DFT results

We ran r²SCAN on a PKA on the P sublattice of indium phosphide in F-43m, No. 216 (E$_{PKA}$ = 14.3 eV, one run, T = 0 K, 144 atoms, CN = 4 (In), initial velocity along [-0.2 -1 -0.57], 29° off the PKA→bonded neighbor vector, impact parameter b = 1.2 Å to In 2.2 Å ahead) (remark: not checked against measurements) and found that its energy stored in the relaxed damage is 5.24 eV.
We ran HSE06 on r2SCAN geometries on a PKA on the Al sublattice of aluminum arsenide in F-43m, No. 216 (4-fold coordinated by As, 144 atoms in the cell, 0 K, knock-on direction ≈3° from [111] and 3° from an outward bond vector, As atom 2.5 Å ahead and 0.1 Å off that line, one run with recoil energy 24.8 eV) (remark: not checked against measurements) and found that its energy stored in the relaxed damage is 11.15 eV.
We ran RPBE on r2SCAN geometries on a PKA on the O sublattice of hafnium oxide (baddeleyite-type P2_1/c (a < b < c, β = 99°), 3-fold coordinated by Hf, 192 atoms, T = 0 K, PKA direction [1 -0.98 0.34], 17° from the direction toward a bonded neighbour, passing 0.6 Å from the Hf atom 2.0 Å ahead, one run at E$_{PKA}$ = 42.8 eV) (remark: not checked against measurements) and found that its energy stored in the relaxed damage is 4.89 eV.
When a PKA on the In sublattice of indium gallium arsenide InGaAs$_2$ (CuAu-ordered zinc blende, PKA bonded to 4 As, 144-atom supercell, 0 K, recoil ≈3° off [001], 50° from the nearest bond direction, impact parameter 2.0 Å to the As atom 1.7 Å ahead, single trajectory at E$_{PKA}$ = 18.8 eV) is calculated with PBEsol on r2SCAN geometries (remark: not checked against measurements), the energy stored in the relaxed damage is 4.48 eV.